DFT results

compound	space group	method	result
Sc6FeCu5	Immm	r2SCAN	electrons per atom (filled shells, Sc 3d) 2.0; band centre from the Fermi level (filled shells, Sc 3d) -1.81 eV; electrons per atom (filled shells, Fe 3d) 7.0; band centre from the Fermi level (filled shells, Fe 3d) -1.34 eV; electrons per atom (filled shells, Cu 3d) 9.7; band centre from the Fermi level (filled shells, Cu 3d) -3.36 eV
La$_2$Ni$_4$ZnAs$_3$	P-4m2	r2SCAN	electrons per atom (filled shells, La 5d) 2.4; band centre from the Fermi level (filled shells, La 5d) -2.92 eV; electrons per atom (filled shells, La 4f) 0.2; band centre from the Fermi level (filled shells, La 4f) -1.99 eV; electrons per atom (filled shells, Ni 3d) 8.9; band centre from the Fermi level (filled shells, Ni 3d) -1.91 eV